{"compound": "tetragonal La2Cu", "space_group": "I4/mmm", "method": "r2SCAN", "net magnetic moment [μB per atom]": 0.4}
{"compound": "Cu3As", "space_group": "Pmmn", "method": "HSE06", "computed band gap [eV]": 0.0}
{"compound": "monoclinic FePd8Al2", "space_group": "C2/m", "method": "r2SCAN", "elastic constant (C11) [GPa]": 256, "elastic constant (C12) [GPa]": 139, "elastic constant (C13) [GPa]": 114, "elastic constant (C22) [GPa]": 226, "elastic constant (C23) [GPa]": 148, "elastic constant (C33) [GPa]": 266}
{"compound": "C16H8S4Se4", "space_group": "P-1", "method": "r2SCAN+rVV10", "elastic constant (C11) [GPa]": 13.6, "elastic constant (C12) [GPa]": 10.0, "elastic constant (C13) [GPa]": 9.1, "elastic constant (C22) [GPa]": 22.6, "elastic constant (C23) [GPa]": 7.7, "elastic constant (C33) [GPa]": 31.0}
{"compound": "MnIr7", "space_group": "Fm-3m", "method": "r2SCAN", "bulk modulus [GPa]": 333}
{"compound": "tetragonal Ru2CrAl", "space_group": "P4/mmm", "method": "r2SCAN", "mean interband ε2 from 800 to 2500 nm": 31}
{"compound": "rhombohedral Rb2Zn3PtF12", "space_group": "R-3m", "method": "r2SCAN", "nearest neighbours (Pt–F) [Å]": 1.94, "nearest neighbours (Zn–F) [Å]": 1.96, "nearest neighbours (Rb–F) [Å]": 2.92}
{"compound": "tetragonal MoMnIr2", "space_group": "P4/mmm", "method": "r2SCAN", "nearest neighbours (Mn–Ir) [Å]": 2.70, "nearest neighbours (Mo–Ir) [Å]": 2.70}